formula; space group; system; theory; remark; result
BaCu2O2; I41/amd; Fe on Cu's site; DD-RSH-CAM; -; "ε(2+/+) − E_v 0.69 eV; E_c − ε(2+/+) 2.83 eV; ε(+/0) − E_v 2.40 eV; E_c − ε(+/0) 1.12 eV"
FeNi3; P63/mmc; (10-10) surface, ending in FeNi over 2 Ni; r²SCAN; -; surface formation energy 2.34 J m⁻²
tetragonal HgCuAgGeTe₄; I4̄; (001) slab, terminated by a half layer of AgCu over 2 Te; r2SCAN+rVV10; -; "mean E_surf 0.52 J m⁻²; isotropic part of the mean tensile surface stress 0.2 N/m"
orthorhombic PdYSi; Pmmn; (001) slab, terminated by Pd over Si and Y; r²SCAN; -; surface formation energy 1.73 J m⁻²
orthorhombic In₄AuPdSr₂; Amm2; (001) slab, terminated by Sr over 2 In and Au; r²SCAN; -; electron work function 2.69 eV
monoclinic GaBa₂GeN; P2₁/m; Er at the Ba position, Wyckoff 2e, x = 0.2, y = 0.25, z = 0.96; HSE06; 4f levels left out; "ε(+/0) − E_v 0.38 eV; E_c − ε(+/0) 0.00 eV"
hexagonal Cu₂MgLa; P6₃/mmc; neutral Mg monovacancy, magnesium chemical potential at its upper limit; r²SCAN; -; defect formation energy (no ionic relaxation) 1.62 eV
Ga2AlSb3; I-4m2; -; r2SCAN+rVV10 with HSE06 band edges; -; "p-type doping limit above the VBM -0.71 eV; n-type doping limit below the CBM -0.01 eV"
NpI3; Cmcm; -; HSE06; -; calculated monolayer band gap 2.79 eV
Li6NBr3; Ibca; Br vacancy, site 8d at 0.25 0.23 0, in the growth that favours it most; r2SCAN with HSE06 band edges; -; "defect formation energy of the +1 charge state for E_F at the valence band edge -1.63 eV; defect formation energy of the 0 charge state for E_F at the valence band edge 0.74 eV; defect formation energy of the -1 charge state for E_F at the valence band edge 3.85 eV"
tetragonal GaHg₂AgS₄; I4̄2m; -; r²SCAN; -; "Ga–S nearest-neighbor distance 2.29 angstrom; Ag–S nearest-neighbor distance 2.56 angstrom; Hg–S nearest-neighbor distance 2.56 angstrom"
h-boron nitride; P6₃/mmc; complex formed by C at the N position and Mg at the B position; HSE06; C_N–Mg_B(-1) has rearranged away from the named sites; "ε(0/−) − E_v 2.26 eV; E_c − ε(0/−) 3.29 eV"